DFT results

When Cl$_\text{Se}$ in ordered In$_{0.5}$Al$_{0.5}$Se [I4/mcm] (substituted fraction x = 1/16) is calculated with TM, the density of states within about 0.4 eV of the Fermi level is 0.050 states/eV per atom. When La substituting for Sr in SrPt2Zn3 [P6/mmm] (1 in 6) is calculated with r2SCAN meta-GGA, the density of states within about 0.4 eV of the Fermi level is 0.368 states/eV per atom. We ran DFT (PBEsol) on the (110) surface plane of AlCe [Cmcm] (d$_{slab}$ = 20.2 Å) and found that its work function is 2.98 eV. We ran DFT-LDA on the (100) surface plane of INZn$_{2}$ [Pnma] (d$_{slab}$ = 9.5 Å) (remark: doubtful: it includes the strain energy of another functional's geometry) and found that its surface energy is 0.74 J/m2.